compound; symmetry; theory; remark; result
Ru₃NbTa₄; P4/mmm; r2SCAN; -; "permittivity at 633 nm (ε1) 13; permittivity at 633 nm (ε2) 44"
Pt₉FeCr₂; P4/mmm; r2SCAN; metallic, and in good metals electrons carry most of the heat; "bulk over shear modulus 2.57; longitudinal sound speed 4.54 km/s; transverse sound speed 2.30 km/s; mean sound speed 2.57 km/s; Debye temperature 312 K; minimum lattice thermal conductivity 0.84 W/(m K)"
Gd₃Al₄CmO₁₂; Pm; r2SCAN; -; "effective density of valence states at 300 K 3.2e+20 per cm³; distance to the next valence band of its spin 0.11 eV; distance to the valence top of the other spin 0.80 eV"
PdMoTi₄; P4/mmm; r2SCAN; -; "nearest neighbours (Ti–Mo) 2.70 Å; nearest neighbours (Ti–Pd) 2.74 Å"
Fe₇Ge; I4/mmm; r2SCAN; -; formation energy 0.0 eV per atom
PdBa₄; I4/mmm; r2SCAN+rVV10; -; "interband ε2 (0.5 eV) 39; interband ε2 (0.75 eV) 32; interband ε2 (1 eV) 25; interband ε2 (1.25 eV) 18; interband ε2 (1.5 eV) 14; interband ε2 (2 eV) 8.8"
Ca2Au2In3; C2/m; r2SCAN; -; states at Fermi level with spin-orbit coupling 0.49 per eV per atom
Al₂PtIrLa; P4/nmm; r2SCAN; -; "field gradient Vzz (La) 1.30 ×10²¹ V/m²; field gradient's asymmetry (La) 0.00; quadrupole coupling size (La) 6.48 MHz; highest NQR line (La) 1.39 MHz"